{"formula": "monoclinic hafnium oxide", "sg": "P2_1/c", "case": "defect pair of Ca at the Hf position and W at the Hf position, charge +1, spin 1/2, about C1 symmetry, nucleus: Hf with 7 O at 2.04 to 2.23 Å, 2.22 Å from the atom with the most spin", "xc": "DD-PBE0 on HSE06 geometries", "remark": "this charge is never the stable one; the isotropic part lacks core polarization", "¹⁷⁷Hf isotropic hyperfine parameter a_iso [MHz]": -14.6, "dipolar ¹⁷⁷Hf hyperfine coupling constant T (A∥ = a_iso + 2T) [MHz]": -0.64}